DFT results

grain boundary diffusion of H along the Σ5 (310)[001] symmetric tilt grain boundary in fcc Au by r²SCAN (remark: this method missed its lab check) => segregation energy relative to the most stable site in bulk Au (negative = favourable) -0.38 eV